{"compound": "Rh4In3Ga", "space_group": "P4/mmm", "system": "(104) surface", "method": "DFT-r2SCAN", "work function [eV]": 4.73}
{"compound": "rhombohedral Pd6Te", "space_group": "R-3m, No. 166", "system": "(01-12) surface plane", "method": "r2SCAN+rVV10", "work function [eV]": 4.69}
{"compound": "tetragonal CoFe2", "space_group": "I4/mmm, No. 139", "system": "(116) surface plane", "method": "DFT-r2SCAN", "work function [eV]": 4.13}
{"compound": "triclinic AgO6V2", "space_group": "P-1, No. 2", "system": "(111) surface plane", "method": "DFT-r2SCAN", "work function [eV]": 7.08}
{"compound": "rhombohedral Mn4S8Zn", "space_group": "R-3m, No. 166", "system": "(0001) surface plane", "method": "DFT-r2SCAN", "work function [eV]": 4.90}
{"compound": "Ag7Al3", "space_group": "C2/m", "system": "(510) surface", "method": "DFT-r2SCAN", "work function [eV]": 4.64}
{"compound": "orthorhombic B2Mo2Ru", "space_group": "Pnnm, No. 58", "system": "(110) surface plane", "method": "DFT-r2SCAN", "work function [eV]": 4.16}
{"compound": "Tm4As3Se", "space_group": "I4/mmm", "system": "(100) surface", "method": "DFT-r2SCAN", "work function [eV]": 3.27}
{"compound": "orthorhombic Ga6Hf3V2", "space_group": "Pmmn, No. 59", "system": "(001) surface plane", "method": "DFT-r2SCAN", "work function [eV]": 4.21}
{"compound": "tetragonal Be2GaHf2", "space_group": "P4/mbm, No. 127", "system": "(100) surface plane", "method": "DFT-r2SCAN", "work function [eV]": 3.49}
{"compound": "ScAl7Ti8N16", "space_group": "P-1", "system": "(01-3) surface", "method": "DFT-r2SCAN", "work function [eV]": 2.61}
{"compound": "trigonal CN2Ta6", "space_group": "P-31m, No. 162", "system": "(0001) surface plane", "method": "DFT-r2SCAN", "work function [eV]": 4.80}
{"compound": "TaV3C2", "space_group": "Imma", "system": "(013) surface", "method": "r2SCAN+rVV10", "work function [eV]": 4.47}
{"compound": "monoclinic Cu2InO4", "space_group": "C2/m, No. 12", "system": "(001) surface plane", "method": "DFT-r2SCAN", "work function [eV]": 6.37}
{"compound": "monoclinic GeSc4Te4", "space_group": "C2/m, No. 12", "system": "(001) surface plane", "method": "r2SCAN+rVV10", "work function [eV]": 4.93}
{"compound": "monoclinic CN2Sc6", "space_group": "C2/m, No. 12", "system": "(20-1) surface plane", "method": "DFT-r2SCAN", "work function [eV]": 4.41}